* metal–insulator–metal stack (P42/nmc HfO$_2$ (100) film, TiN (111) electrodes with N termination, short-circuited), d = 8 cation planes, strain-clamped to the polar phase, pseudocubic (pc) setting, in-plane 4-fold axis along the polar phase's long axis, rock-salt TiN coherently strained to it, sharp single-domain model: r²SCAN+rVV10 (remark: not checked against measurements) principal strain ε$_{min}$ of the electrode constrained to the film lattice (negative if compressive) 0.7 %, algebraically larger principal strain of the electrode made commensurate with the film (compression negative) 1.0 %
* a shorted capacitor of polar (Pca21) HfO2 (001) between Rh(110) electrodes, 8 cation planes thick, fcc Rh strained to fit the film, abrupt single-domain model, polarization counted from cubic fluorite: r²SCAN+rVV10 (remark: not checked against measurements) principal strain ε$_{min}$ of the electrode constrained to the film lattice (negative if compressive) -2.7 %, algebraically larger principal strain of the electrode made commensurate with the film (compression negative) -1.0 %
* Cr/o-HfO$_2$/Cr stack in short circuit ((001)-oriented Pca2_1 film, (110)-oriented metal), 8-cation-layer film, bcc-Cr strained to the film lattice, abrupt monodomain model, polarization referenced to the cubic fluorite phase: r²SCAN+rVV10 (remark: not checked against measurements) principal strain ε$_{min}$ of the electrode constrained to the film lattice (negative if compressive) -1.9 %, algebraically larger principal strain of the electrode made commensurate with the film (compression negative) 5.4 %
* wurtzite AlN(0001) capacitor with shorted TaC(110) electrodes, 8 cation layers thick, rock-salt TaC strained to match the film, abrupt interfaces, single domain: r²SCAN+rVV10 (remark: not checked against measurements) principal strain ε$_{min}$ of the electrode constrained to the film lattice (negative if compressive) -1.5 %, algebraically larger principal strain of the electrode made commensurate with the film (compression negative) 0.5 %
* ferroelectric Pca2_1 Hf$_{0.5}$Zr$_{0.5}$O$_2$(001) film sandwiched between N-terminated TiN(111) electrodes under short-circuit conditions, cation-ordered monodomain film of 10 cation layers, rocksalt TiN electrodes strained to the film lattice, sharp interfaces, P relative to cubic fluorite: r²SCAN+rVV10 (remark: not checked against measurements) principal strain ε$_{min}$ of the electrode constrained to the film lattice (negative if compressive) 1.2 %, algebraically larger principal strain of the electrode made commensurate with the film (compression negative) 1.4 %
* ferroelectric Pca2_1 ZrO$_2$(001) film sandwiched between N-terminated HfN(111) electrodes under short-circuit conditions, monodomain film of 8 cation layers, rocksalt HfN electrodes strained to the film lattice, sharp interfaces, P relative to cubic fluorite: r²SCAN+rVV10 (remark: not checked against measurements) principal strain ε$_{min}$ of the electrode constrained to the film lattice (negative if compressive) -4.9 %, algebraically larger principal strain of the electrode made commensurate with the film (compression negative) -4.7 %
* a shorted capacitor of wurtzite ZnO (0001) between N-ended WN(0001) electrodes, 8 cation planes thick, NiAs-type WN strained to fit the film, abrupt single-domain model: r²SCAN+rVV10 (remark: not checked against measurements) principal strain ε$_{min}$ of the electrode constrained to the film lattice (negative if compressive) -1.1 %, algebraically larger principal strain of the electrode made commensurate with the film (compression negative) -1.1 %
* tetragonal (P4mm) PbZr$_{0.5}$Ti$_{0.5}$O$_3$(001) sandwiched between short-circuited Pd(001) electrodes, 16 cation planes thick, ending in (Zr,Ti)O2 below and PbO above, ordered alloy, fcc Pd strained to fit the film, single domain: r²SCAN+rVV10 (remark: not checked against measurements) principal strain ε$_{min}$ of the electrode constrained to the film lattice (negative if compressive) 2.3 %, algebraically larger principal strain of the electrode made commensurate with the film (compression negative) 2.3 %
* (0001)-oriented wurtzite AlN between shorted (001)-oriented nickel electrodes, t$_{FE}$ = 8 cation layers, Ni (FCC) strained to match the FE, single domain, abrupt metal/FE interfaces: r²SCAN+rVV10 (remark: not checked against measurements) principal strain ε$_{min}$ of the electrode constrained to the film lattice (negative if compressive) -5.8 %, algebraically larger principal strain of the electrode made commensurate with the film (compression negative) -2.1 %